With PBEsol on r2SCAN+rVV10 geometries, we obtain for a Pca2_1 HfO<sub>2</sub> (100) slab in vacuum (6 cation layers) (gadolinium substituted for hafnium in the second cation layer, 2 Gd and 1 oxygen vacancy per 51 Å² (1×2) cell, bare surfaces, polar axis along c) (remark: not checked against measurements) a solution energy E<sub>sol</sub> referenced to C-type Gd<sub>2</sub>O<sub>3</sub> and monoclinic HfO<sub>2</sub> of 0.463 eV per Gd and a vacuum-level offset of the doped film minus that of the undoped film (dopant-side face relative to the opposite face) of -0.51 eV.
With r2SCAN on r2SCAN+rVV10 geometries, we obtain for an unsupported (-111) nanosheet comprising 6 cationic layers of m-ZrO<sub>2</sub> (P21/c) (bare slab, 2 Gd_Zr + 1 V_O per 44 Å² cell, Gd in the middle layers) (remark: not checked against measurements) a solution energy E<sub>sol</sub> referenced to C-type Gd<sub>2</sub>O<sub>3</sub> and monoclinic ZrO<sub>2</sub> of 0.696 eV per Gd and a doping-induced change in vacuum-level offset (absolute value) of 0.45 eV.